bare (0001)-oriented Ru relative to (0001)-oriented β-Si₃N₄ with surface group densities of 6.0 nm⁻² for OH and 6.0 nm⁻² for NH, initial uptake of tricarbonyl(trimethylenemethane)ruthenium after the inhibitor aniline (100 Pa; a full layer wherever it stays), precursor partial pressure 10 Pa by transition-state theory on r²SCAN+rVV10 (no better than guessing on published processes) (remark: this method missed its lab check on sticking probabilities; first steps on ideal surfaces, not a film's selectivity; the slab has a lower form; this approach missed its lab check on selectivity; uptake on Ru(0001) may be too high; uptake on hydroxylated Si3N4 may be too low) -> orders of magnitude in uptake-rate ratio, Ru(0001) over hydroxylated Si₃N₄, at 150 °C 14.7, orders of magnitude in uptake-rate ratio, Ru(0001) over hydroxylated Si₃N₄, at 250 °C 13.7